First-principles data

- Hf2AlSi2 [Immm]: r²SCAN+SOC density of states within about 0.4 eV of the Fermi level 0.395 states/eV per atom
- AgPdPt₂Sc₄ [R-3m], neutral Sc(Ag) center, 32-site supercell: r2SCAN meta-GGA density of states within about 0.4 eV of the Fermi level 0.772 states/eV per atom
- AgCo [P-3m1], Au(Ag) center (site 3 of 3), Au doping level: 16.7%: DFT (PBEsol) density of states within about 0.4 eV of the Fermi level 0.837 states/eV per atom, spin polarisation near the Fermi level -58.75 %, net spin moment of the cell 9.578 μB, largest spin moment on one atom 1.709 μB
- AuPtSr₂N [P4/mmm], neutral Auᵢ center, 30-site supercell: SCAN+rVV10 density of states within about 0.4 eV of the Fermi level 0.404 states/eV per atom
- Al₉PdAg₅ [R3]: r2SCAN meta-GGA density of states within about 0.4 eV of the Fermi level 0.248 states/eV per atom, energy of mixing from Ag2Al3 and Pd2Al3 in the P-3m1 structure -12.95 meV/atom
- MoTa₂Zr₂C₅ [C2/m]: r²SCAN+SOC density of states within about 0.4 eV of the Fermi level 0.275 states/eV per atom
- TiRh6Au2 [Immm]: DFT-LDA density of states within about 0.4 eV of the Fermi level 1.174 states/eV per atom
- Nb₄GeC₂Sb [P-6m2]: DFT (PBEsol) density of states within about 0.4 eV of the Fermi level 0.472 states/eV per atom